| Crystal | System | Functional | Remark | Highest occupied level relative to that of the polar Pca2_1 phase, aligned at the anions [eV] | Conduction band minimum relative to that of the polar Pca21 phase (aligned at the anions) [eV] |
|---|---|---|---|---|---|
| vacancy-compensated La-doped Hf0.25Zr0.75O2 in the antipolar Pbca structure, 6.25% La on cation sites, 1.56% V_O on O sites | unstressed, disorder represented by a single Zr23Hf7La2O63 quasirandom cell | HSE06 on r²SCAN+rVV10 geometries | not checked against measurements | -0.05 | 0.07 |
| t-phase ZrO2 (space group P42/nmc) with 3.12 cation% Si and 3.12 cation% Ce | unstressed, disorder represented by a single Zr30SiCeO64 quasirandom cell | HSE06 on r²SCAN+rVV10 geometries | not checked against measurements | -0.16 | 0.06 |